First-principles data

When intermetallic AuRh₇ (space group #225) (ε_[110] = +2.4%, uniaxial) is calculated with OFR2, the average DOS within approximately ±0.2 eV of the Fermi level is 1.692 states/eV per atom. We ran r²SCAN+SOC on As1 C2 Sn1 Ta4 (space group #187) (+0.8% (0001) biaxial strain) and found that its average DOS within approximately ±0.2 eV of the Fermi level is 0.332 states/eV per atom. When Bi1 P1 Te1 (space group #62) is calculated with r2SCAN, the Debye temperature from elastic constants is 171.6 K. When Ni3Sn4 (space group C2/m) (+1.5% shear strain between [001] and [010]) is calculated with HSE06, the theoretical Eg is 0.00 eV. In the lab, unstrained Ni3Sn4 (C2/m) shows a band gap of 0 eV (metallic, no gap). We ran PBE0 on lithium bismuth sulfide (LiBiS) (space group #11) and found that its theoretical Eg is 0.45 eV. When CoNi5Al2 (space group I4/mmm) is calculated with EAM (force field), the frequency of the lowest Γ-point optical mode (negative values denote imaginary frequencies) is 94.74 cm⁻¹. We ran r2SCAN on iridium cobalt nickel silicide (Ir₂CoNiSi₂) (space group #156) and found that its average DOS within approximately ±0.4 eV of the Fermi level is 0.529 states/eV per atom. When Al1 Ga1 In1 Ir2 Pd1 Ta3 (space group #6) (uniaxially strained by +1.5% along [001], zero transverse strain) is calculated with r2SCAN, the average DOS within approximately ±0.2 eV of the Fermi level is 0.433 states/eV per atom, the ΔE vs. the undeformed cell is 3.470 meV per atom and the σ (uniaxial, tension positive) is 4.619 GPa. We ran rev-vdW-DF2 on As1 Cu1 O4 (space group #12) and found that its direction-averaged hole mass mh (harmonic mean) is 4.374 m₀. When LaPt (space group P63/mmc) is calculated with HISS, the Debye temperature from elastic constants is 165.5 K. When Mg4RuAg3 (space group P4/mmm) is calculated with PBEsol, the frequency of the lowest Γ-point optical mode (negative values denote imaginary frequencies) is 69.35 cm⁻¹. When intermetallic HfPd₄In₃ (space group #166) is calculated with PBEsol (remark: without LO-TO splitting), the maximum zone-center phonon frequency (no LO-TO splitting) is 159 cm⁻¹. When Cd4 S1 Se3 Te1 Zn1 (space group #5) (ε_[010] = +0.8%, uniaxial) is calculated with HSE06, the theoretical minimum direct band gap is 1.492 eV. We ran PBEsol on Cu (copper) (space group #139) and found that its average DOS within approximately ±0.2 eV of the Fermi level is 0.309 states/eV per atom and its mean carrier speed at the Fermi energy is 10.83 10⁵ m/s. When magnesium zinc carbide (MgZnC) (space group #216) is calculated with PBEsol, the strong-absorption onset (α = 10 μm⁻¹) is 2.202 eV, the spectral reflectance at 589 nm is 32.40 %, the refractive index n (λ = 589 nm) is 3.594, the imaginary refractive index (589 nm) is 0.403, the refractive index n (λ = 193 nm) is 2.079 and the imaginary refractive index (193 nm) is 2.801. We ran rev-vdW-DF2 on Ge1 Mn1 O2 (space group #129) and found that its atomic volume is 14.2 A^3/atom. When cadmium mercury zinc telluride (Cd₄HgZnTe₆) (space group #156) is calculated with B3LYP (remark: doubtful: differences from other cells or methods may come from unequal k-meshes, smearings or other settings), the theoretical Eg is 1.51 eV. We ran GFN1-xTB (tight binding) on As2 In3 P1 (space group #44) (+0.8% (001) biaxial strain) and found that its atomic volume is 27.7 A^3/atom. When NaTaF6 (space group Fm-3m) (+3% biaxial strain in the (111) plane) is calculated with PBEsol, the atomic volume is 19.1 A^3/atom. When In7Te10 (space group R32) (-0.75% biaxial strain in the (0001) plane) is calculated with HSE06, the theoretical minimum direct band gap is 1.788 eV. When intermetallic TaWCo₃Al₃ (space group #25) is calculated with EAM (force field) (remark: without LO-TO splitting), the maximum zone-center phonon frequency (no LO-TO splitting) is 315 cm⁻¹. When intermetallic Fe₆PtPd (space group #12) (atomic ordering with C2/m symmetry) is calculated with EAM (force field), the Voigt–Reuss–Hill shear modulus is 42.84 GPa, the E_Hill is 117.1 GPa, the Γ-point frequency of the computational cell's topmost phonon branch is 259.2 cm⁻¹, the energy per atom referenced to the P4/mmm atomic arrangement is -0.214 meV per atom, the Hill-averaged Poisson ratio is 0.367 and the aggregate compressional wave velocity VP is 4.359 km s⁻¹. We ran HSE06 on lead zirconium tin oxide (PbZrSn₂O₇) (space group #11) and found that its theoretical Eg is 3.68 eV. When chromium thallium fluoride (CrTlF₆) (space group #148) is calculated with PBEsol+SOC, the theoretical Eg is 0.00 eV.